Computed values

## loss of one H atom from adsorbed Si₂H₆ to the Ir(211) surface, leaving SiH₃SiH₂* and H*, at a fluorine precoverage of 12.8 atoms per nm², periodic surface cell of 1.09 square nanometres
r2SCAN+rVV10//rev-vdW-DF2 results
remark: the same calculation in rev-vdW-DF2 missed its lab check on clean surfaces' barriers; the layer rearranges into a higher form than its reference, and a lower one may exist; the barrier may be too low, as DFT didn't follow the whole path; an earlier saddle may be higher
saddle-point energy with respect to the gaseous reactant: -1.39 eV

## reaction Rh(acac)(cod)* → Rh(cyclo[CCH2CH2CHCHCH2CH2CH])(acac)* + H* on Rh(211) precovered with 7.9 NH per nm², 1.78 nm² cell, acac: acetylacetonate, cod: 1,5-cyclooctadiene
optB88-vdW//rev-vdW-DF2 results
remark: the same calculation in rev-vdW-DF2 missed its lab check on clean surfaces' barriers; the surface itself rearranges; the layer rearranges into a higher form than its reference, and a lower one may exist; any barrier to entering the layer is left out
saddle-point energy with respect to the gaseous reactant: -0.23 eV

## (CH₃)₂NNH₂* dissociation into N(CH₃)₂* and NH₂* on Mo(110) with 2.9 preadsorbed (CH₃)₃CN per nm², periodic surface cell of 1.75 square nanometres
RPBE//rev-vdW-DF2 results
remark: any barrier to entering the layer is left out
saddle-point energy with respect to the gaseous reactant: 1.81 eV

## the reaction Co(iPr-dad)2* → Co(CH3CH(CH3)NCHCNCH(CH3)CH3)(iPr-dad)* + H* on Co/Si-terminated CoSi(100) precovered with 14.1 Si per nm², 1.56 nm² cell, iPr-dad: 1,4-diisopropyl-1,4-diazabutadiene
RPBE//rev-vdW-DF2 results
remark: the surface itself rearranges
saddle-point energy with respect to the gaseous reactant: 1.23 eV
ΔETS relative to the clean surface (gas-phase reference for both): 0.17 eV

## reaction AlH3(N(CH3)3)* → AlH3* + N(CH3)3* on Al-terminated Al3Ti(110) precovered with 7.1 CH3 per nm², periodic surface cell of 1.4 square nanometres
rev-vdW-DF2 results
remark: this method missed its lab check on clean surfaces' barriers; the layer has a lower arrangement that the search missed; the search may have missed a lower arrangement of the layer; the layer is metastable
saddle-point energy with respect to the gaseous reactant: -0.63 eV
ΔETS relative to the clean surface (gas-phase reference for both): 0.26 eV

## the reaction SiH2I2* → SiH2I* + I* on Si-terminated CoSi2(111) precovered with 9.0 Cl per nm², 1.12 nm² cell
RPBE//rev-vdW-DF2 results
remark: the surface itself rearranges; may include a further rebuilding of the surface; only an estimate, as no saddle converged; the top lies below the separated reactants or products
saddle-point energy with respect to the gaseous reactant: 3.00 eV
ΔETS relative to the clean surface (gas-phase reference for both): 2.20 eV

## *CH₃CH₂OH → *CH₃CH₂O + *H on CH₃*-precovered Ru(0001), 5.9 CH₃* nm⁻², periodic surface cell of 1.02 square nanometres
rev-vdW-DF2 results
remark: this method missed its lab check on clean surfaces' barriers; any barrier to entering the layer is left out
saddle-point energy with respect to the gaseous reactant: 0.20 eV

## the reaction Cu(hfac)(vtms)* → Cu(hfac)* + vtms* on Al-terminated θ-CuAl2(001) precovered with 13.7 H per nm², 1.83 nm² cell, hfac: hexafluoroacetylacetonate, vtms: vinyltrimethylsilane, SiC5H12
optB88-vdW//rev-vdW-DF2 results
remark: the same calculation in rev-vdW-DF2 missed its lab check on clean surfaces' barriers; the barrier may be far too high, as the path may not begin at the reactant's lowest pose; the saddle has no imaginary mode on a rigid slab; the surface itself rearranges; the layer rearranges into a higher form than its reference, and a lower one may exist; may include a further rebuilding of the surface; further bonds break past the saddle
saddle-point energy with respect to the gaseous reactant: -1.78 eV

## reaction Ni(tmeda)Cl2* → NiCl2* + tmeda* on Al/Ni-terminated NiAl(110) precovered with 5.5 C2H5 per nm², 1.64 nm² cell, tmeda: tetramethylethylenediamine
optB88-vdW//rev-vdW-DF2 results
remark: the same calculation in rev-vdW-DF2 missed its lab check on clean surfaces' barriers; the layer has a lower arrangement that the search missed; the search may have missed a lower arrangement of the layer; any barrier to entering the layer is left out; DFT didn't follow the whole path
saddle-point energy with respect to the gaseous reactant: -0.51 eV

## decomposition of RuF₅* to RuF₄* + F* over aluminum-terminated RuAl(100) with preadsorbed hydrogen (14.9 atoms/nm²), periodic surface cell of 1.07 square nanometres
rev-vdW-DF2 results
remark: this method missed its lab check on clean surfaces' barriers; the layer rearranges into a higher form than its reference, and a lower one may exist; any barrier to entering the layer is left out
saddle-point energy with respect to the gaseous reactant: -8.55 eV

## Si₂H₆* → SiH₃SiH₂* + H* over Si-terminated NiSi₂(111) in the presence of 5.2 CH₂CHCH₂ per nm², periodic surface cell of 1.15 square nanometres
optB88-vdW//rev-vdW-DF2 results
remark: the same calculation in rev-vdW-DF2 missed its lab check on clean surfaces' barriers; the layer has a lower arrangement that the search missed; the surface itself rearranges; counts from the reactant's rearranged layer; the search may have missed a lower arrangement of the layer
saddle-point energy with respect to the gaseous reactant: 1.10 eV
ΔETS relative to the clean surface (gas-phase reference for both): 0.94 eV

## decomposition of MoO₂Br₂* to MoO₂Br* + Br* over silicon-terminated Mo₃Si(110) with preadsorbed iodine (5.9 atoms/nm²), periodic surface cell of 1.35 square nanometres
RPBE//rev-vdW-DF2 results
remark: the barrier may be far too high, as the path may not begin at the reactant's lowest pose; the layer rearranges into a higher form than its reference, and a lower one may exist; only an estimate, as no saddle converged
saddle-point energy with respect to the gaseous reactant: 2.15 eV
ΔETS relative to the clean surface (gas-phase reference for both): 3.21 eV

## reaction H₂* → 2 H* on Si-terminated tetragonal WSi₂(112) precovered with 12.1 O per nm², periodic surface cell of 1.24 square nanometres
RPBE//rev-vdW-DF2 results
remark: the barrier may be too high, as the path starts above the reactants' lowest state; the surface itself rearranges; the layer rearranges into a higher form than its reference, and a lower one may exist; may include a further rebuilding of the surface
saddle-point energy with respect to the gaseous reactant: 1.09 eV
ΔETS relative to the clean surface (gas-phase reference for both): 0.34 eV

## dissociation of adsorbed TaBr₅ into adsorbed TaBr₄ and adsorbed Br on the Si-terminated (101̄2) surface of TaSi₂ precovered with 6.5 Br per nm², periodic surface cell of 1.53 square nanometres
RPBE//rev-vdW-DF2 results
remark: only an estimate, as no saddle converged
saddle-point energy with respect to the gaseous reactant: 2.02 eV

## the reaction C2H2* → CHC* + H* on Ru/Si-terminated CsCl-type RuSi(110) precovered with 14.4 Si per nm², 0.97 nm² cell
RPBE//rev-vdW-DF2 results
remark: the barrier may be too high, as the path starts above the reactants' lowest state; the surface itself rearranges; the barrier may be too low, as DFT didn't follow the whole path
saddle-point energy with respect to the gaseous reactant: 0.23 eV
ΔETS relative to the clean surface (gas-phase reference for both): 0.07 eV

## SiH₃Cl(ads) → SiH₂Cl(ads) + H(ads) on Si-terminated IrSi(011), axes b < a < c, at an Ir precoverage of 19.1 nm⁻², periodic surface cell of 1.57 square nanometres
r2SCAN+rVV10//rev-vdW-DF2 results
remark: the same calculation in rev-vdW-DF2 missed its lab check on clean surfaces' barriers; the saddle is mainly another motion than the bond's breaking
saddle-point energy with respect to the gaseous reactant: -0.63 eV

## the reaction Al(C2H5)3* → Al(C2H5)2* + C2H5* on Al/Ir-terminated IrAl(110) precovered with 6.8 Cl per nm², 1.02 nm² cell
rev-vdW-DF2 results
remark: this method missed its lab check on clean surfaces' barriers; any barrier to entering the layer is left out; the saddle is mainly another motion than the bond's breaking
saddle-point energy with respect to the gaseous reactant: -0.99 eV

## the reaction SiCl3N(C(CH3)(NCH(CH3)2))(CH(CH3)2)* → iPr-amd* + SiCl3* on Ni/Si-terminated NiSi(010) (axes b < a < c), iPr-amd: N,N'-diisopropylacetamidinate
optB88-vdW//rev-vdW-DF2 results
remark: the same calculation in rev-vdW-DF2 missed its lab check; the path may rise further; only an estimate, as no saddle converged
saddle-point energy with respect to the gaseous reactant: -0.43 eV

## the reaction AlCl* → Al* + Cl* on Al/Rh-terminated RhAl(110) precovered with 4.9 AlCl per nm², 1.01 nm² cell
r2SCAN+rVV10//rev-vdW-DF2 results
remark: the same calculation in rev-vdW-DF2 missed its lab check on clean surfaces' barriers; the barrier may be too high, as the path starts above the reactants' lowest state; any barrier to entering the layer is left out
saddle-point energy with respect to the gaseous reactant: -1.61 eV

## reaction HCl* → Cl* + H* on Si-terminated MnP-type RhSi(011) (axes b < a < c) precovered with 8.8 Cl per nm², periodic surface cell of 1.58 square nanometres
optB88-vdW//rev-vdW-DF2 results
remark: the same calculation in rev-vdW-DF2 missed its lab check on clean surfaces' barriers; the saddle has no imaginary mode on a rigid slab; any barrier to entering the layer is left out
saddle-point energy with respect to the gaseous reactant: 0.29 eV

## reaction SiHCl3* → SiHCl2* + Cl* on Si-terminated C54-TiSi2(111) precovered with 3.9 (Cp) per nm², periodic surface cell of 1.82 square nanometres
RPBE//rev-vdW-DF2 results
remark: the layer has a lower arrangement that the search missed
saddle-point energy with respect to the gaseous reactant: 3.41 eV

## reaction Pt(CH2CHCH2)2* → Pt(CH2CHCH2)* + CH2CHCH2* on Si-terminated PtSi(011) (axes b < a < c) precovered with 5.7 I per nm², periodic surface cell of 1.58 square nanometres
RPBE//rev-vdW-DF2 results
remark: the layer rearranges into a higher form than its reference, and a lower one may exist
saddle-point energy with respect to the gaseous reactant: 2.71 eV
ΔETS relative to the clean surface (gas-phase reference for both): 4.72 eV